Simulation summary

DFT (r2SCAN) run on Sc3IrIn3Ge2 (P-62m, No. 189) finished: EFG tensor eigenvalue V_zz for Sc = -1.82 ×10²¹ V/m², asymmetry parameter η of the Sc EFG tensor = 0.44, Sc quadrupolar coupling constant C_Q (absolute value) = 9.66 MHz, highest Sc NQR frequency = 2.03 MHz, EFG tensor eigenvalue V_zz for In = -14.7 ×10²¹ V/m², asymmetry parameter η of the In EFG tensor = 0.47
DFT (r2SCAN) run on BaAuSn2Ge (I4mm, No. 107) finished: EFG tensor eigenvalue V_zz for Ba = 3.09 ×10²¹ V/m², asymmetry parameter η of the Ba EFG tensor = 0.00, Ba quadrupolar coupling constant C_Q (absolute value) = 17.6 MHz, highest Ba NQR frequency = 8.82 MHz, EFG tensor eigenvalue V_zz for Sn = -14.4 ×10²¹ V/m², asymmetry parameter η of the Sn EFG tensor = 0.84
DFT (r2SCAN) run on ordered Mg1.5Zn0.5Pd (P4/mmm, No. 123) finished: EFG tensor eigenvalue V_zz for Pd = 1.04 ×10²¹ V/m², asymmetry parameter η of the Pd EFG tensor = 0.00, Pd quadrupolar coupling constant C_Q (absolute value) = 16.7 MHz, highest Pd NQR frequency = 5.00 MHz, EFG tensor eigenvalue V_zz for Zn = 0.29 ×10²¹ V/m², asymmetry parameter η of the Zn EFG tensor = 0.00
DFT (r2SCAN) run on Mg2OsH4 (Cmcm, No. 63) finished: EFG tensor eigenvalue V_zz for Mg = 2.97 ×10²¹ V/m², asymmetry parameter η of the Mg EFG tensor = 0.82, Mg quadrupolar coupling constant C_Q (absolute value) = 14.3 MHz, highest Mg NQR frequency = 3.90 MHz
DFT (r2SCAN) run on Ca2NiAu3Ga4 (P-4m2) finished: EFG tensor eigenvalue V_zz for Ca = 1.00 ×10²¹ V/m², asymmetry parameter η of the Ca EFG tensor = 0.22, Ca quadrupolar coupling constant C_Q (absolute value) = 0.985 MHz, highest Ca NQR frequency = 0.210 MHz
DFT (r2SCAN) run on orthorhombic BaNi2P4 finished: EFG tensor eigenvalue V_zz for Ba = -5.36 ×10²¹ V/m², asymmetry parameter η of the Ba EFG tensor = 0.93, Ba quadrupolar coupling constant C_Q (absolute value) = 30.6 MHz, highest Ba NQR frequency = 17.4 MHz, EFG tensor eigenvalue V_zz for Ni = -1.75 ×10²¹ V/m², asymmetry parameter η of the Ni EFG tensor = 0.90
r2SCAN+rVV10 run on Ba3CaLa2Te6 (C2/m) finished: EFG tensor eigenvalue V_zz for Ca = 0.11 ×10²¹ V/m², asymmetry parameter η of the Ca EFG tensor = 0.11, Ca quadrupolar coupling constant C_Q (absolute value) = 0.111 MHz, highest Ca NQR frequency = 0.024 MHz, EFG tensor eigenvalue V_zz for La = 1.21 ×10²¹ V/m², asymmetry parameter η of the La EFG tensor = 0.03
r2SCAN+U run on Co2P5O15 (P2/c, No. 13) finished: EFG tensor eigenvalue V_zz for Co = 11.0 ×10²¹ V/m², asymmetry parameter η of the Co EFG tensor = 0.69, Co quadrupolar coupling constant C_Q (absolute value) = 112 MHz, highest Co NQR frequency = 22.7 MHz
DFT (r2SCAN) run on NiRhPdSn (I-4m2, No. 119) finished: EFG tensor eigenvalue V_zz for Pd = 6.16 ×10²¹ V/m², asymmetry parameter η of the Pd EFG tensor = 0.00, Pd quadrupolar coupling constant C_Q (absolute value) = 98.3 MHz, highest Pd NQR frequency = 29.5 MHz, EFG tensor eigenvalue V_zz for Sn = -4.28 ×10²¹ V/m², asymmetry parameter η of the Sn EFG tensor = 0.19
DFT (r2SCAN) run on PrMgPt (P-62m, No. 189) finished: EFG tensor eigenvalue V_zz for Mg = 0.77 ×10²¹ V/m², asymmetry parameter η of the Mg EFG tensor = 0.41, Mg quadrupolar coupling constant C_Q (absolute value) = 3.70 MHz, highest Mg NQR frequency = 1.08 MHz
DFT (r2SCAN) run on Nb14MoAl (P4/mmm) finished: EFG tensor eigenvalue V_zz for Mo = 1.90 ×10²¹ V/m², asymmetry parameter η of the Mo EFG tensor = 0.00, Mo quadrupolar coupling constant C_Q (absolute value) = 1.01 MHz, highest Mo NQR frequency = 0.304 MHz, EFG tensor eigenvalue V_zz for Al = 0.00 ×10²¹ V/m²
DFT (r2SCAN) run on CaScGa2 (Amm2, No. 38) finished: EFG tensor eigenvalue V_zz for Ca = -1.33 ×10²¹ V/m², asymmetry parameter η of the Ca EFG tensor = 0.69, Ca quadrupolar coupling constant C_Q (absolute value) = 1.31 MHz, highest Ca NQR frequency = 0.267 MHz, EFG tensor eigenvalue V_zz for Sc = -1.00 ×10²¹ V/m², asymmetry parameter η of the Sc EFG tensor = 0.59